According to r²SCAN, Mg2NiIr5B2 (P4/mbm) has a G-modulus of 108 GPa and a Young's modulus of 282 GPa.